1. otherwise uncovered (001) face of silicon in its 2×1 reconstruction, band of the Ge-Cl stretch of Cl bonded to Ge (one mode per cell) at the reacting site before the step Cl* + H* → HCl(g) (at neighbouring atoms of two dimers in one row (Ge-Cl and Ge-H)), slab model with a cell area of 2.4 nm²: rev-vdW-DF2 mean length of the stretching bonds 2.225 Å
2. hydroxylated α-cristobalite SiO2(101) (single silanols, 4.9 OH/nm²), band of the Hf-O stretch of OH bonded to Hf (the 3rd highest in wavenumber of 3 such; 2 modes per cell) at the reacting site before the step Hf-O-H* + HfCl4 → Hf-O-HfCl3* + HCl (earlier: HfCl4 binds at O-H and loses Cl as HCl, then H2O replaces the grafted group's Cl with OH, releasing HCl (three times)), slab model with a cell area of 1.6 nm²: r2SCAN+rVV10 mean length of the stretching bonds 2.013 Å, Cartesian force constant between the bond's two atoms (along the bond) 15.4 eV/Å², share of the named motion in the band 62 %